DFT results

Task: estimate the r²SCAN result for Mn1 Ni6 Zn1 in Fm-3m.
Answer: mean surface energy of the equilibrium shape 2.137 J/m², share of the equilibrium shape on its main form of face 57 %, flatness of the equilibrium shape 1, elongation of the equilibrium shape 1, sphericity of the equilibrium shape 0.95 and formation energy of a 5 nm particle 0.048 eV per atom

Q: What does r²SCAN+rVV10 give for tin(II) oxide in Cmcm?
A: The density is 6.20 g/cm³, the energy above competing phases is 238 meV/atom and the cohesive energy is 4.38 eV/atom.
As measured, SnO (P4/nmm) has a cohesive energy of 837.1 kJ/mol, or 4.338 eV per atom (atomisation enthalpy at 298 K). As measured, SnO (cubic or tetragonal) has a density of 6.446 g/cm³.

Task: estimate the band alignment in G0W0 (on r²SCAN's bands) result for the (010) surface of CsBiCdTe3 in Cmcm.
Answer: ionisation energy by G0W0 3.79 eV, electron affinity by G0W0 2.28 eV, margin for making hydrogen at pH 7 by G0W0 1.75 eV, margin for making oxygen at pH 7 by G0W0 -1.46 eV and limiting margin for splitting neutral water by G0W0 at the most stable face -1.46 eV

Task: estimate the HSE06 result for Ca5AlTi3TaSi5O25 in P-1.
Answer: calculated band gap 4.69 eV

Task: estimate the r²SCAN result for a dilute Bi dopant in wolfram in Im-3m.
Answer: heat of solution of Bi on W's site 3.93 eV, heat of solution of Bi on W's site at saturation 3.93 eV and change of volume by one atom of Bi on W's site 6.3 Å³

Q: What does r²SCANh give for Al15 Cr1 O32 Zn8 in R-3m?
A: The energy of formation is -2.90 eV per atom.

Q: What does r²SCAN+rVV10 give for LiNbO3-type magnesium metastannate?
A: The bulk modulus is 179 GPa.

Q: What does r²SCAN+rVV10 give for Bi7 Fe1 S48 Sb24 in P1?
A: The volume is 25.0 Å³ per atom.

Task: estimate the r²SCAN+rVV10 result for a (31-2)-oriented ordered Mg0.8Zn0.2O surface in C2/m.
Answer: ionization potential 5.22 eV

Q: What does r²SCAN+U give for the (100) surface of V2Mo2O11 in P21/m?
A: The surface energy is 0.17 J/m².

Q: What does r²SCAN+rVV10 give for zinc hexafluorostannate in R-3?
A: The shear modulus is 30 GPa and the Young's modulus is 71 GPa.

Q: What does r²SCAN give for La1 Ni2 Si2 in I4/mmm?
A: The density is 6.37 g/cm³, the energy above competing phases is -9 meV/atom, the cohesive energy is 5.29 eV/atom and the states at Fermi level is 0.72 per eV per atom.